First-principles data

beta-Si3N4 [P63/m], (Hf_Si + Mg_Si) complex, net charge -2 e / r2SCAN / atoms-in-molecules (AIM) charge of one nitrogen atom 1.2 Å from the defect's center -1.96 e / atoms-in-molecules (AIM) charge of one nitrogen atom 1.8 Å from the defect's center -2.28 e / mean QTAIM charge q(N) of 2 atoms 2.7 Å from the centre of the defect -2.15 e / atoms-in-molecules (AIM) charge of one silicon atom 2.8 Å from the defect's center 3.08 e / mean QTAIM charge q(N) of 2 atoms 2.9 Å from the centre of the defect -2.29 e / mean QTAIM charge q(Si) of 2 atoms 3.2 Å from the centre of the defect 3.09 e
In-Ga-Zn oxide (amorphous, 3:2:1 metal atomic ratio), Ga atom (bonded to 6 O at 1.91 to 2.16 Å), quenched sample no. 5, free of defects / r2SCAN with semicore states (remark: such values missed their lab check; a learned potential made the glass) / ⁷¹Ga NMR quadrupolar coupling parameter C_Q 17.3 MHz
amorphous oxide of Ga and Zn in the atomic ratio 2:1, O atom (bonded to 3 Ga; 3.89 Å from the defect) at interstitial H (charge +1; as a hydroxyl; nearest metals Zn at 2.3 Å, Ga at 2.4 Å, Zn at 2.8 Å, Ga at 3.0 Å and Ga at 3.1 Å) / HSE06 on r2SCAN geometries (remark: such values missed their lab check; a learned potential made the glass) / C_Q (e²qQ/h) of ¹⁷O 6.76 MHz
clean Si(001)-(2×1) apart from the reaction site, reaction CH3* + H* → CH4(g) (recombinative desorption) at facing atoms of two dimer rows (Ge-CH3 and Ge-H), surface supercell of 2.36 nm² / rev-vdW-DF2//r2SCAN+rVV10 (remark: r2SCAN+rVV10 missed its lab check on barriers; a bare dimer is flat rather than buckled in some state; a state with two lone dangling bonds may have a lower, spin-polarized form; its electronic state is in doubt) / reverse barrier from the adsorbed products 0.99 eV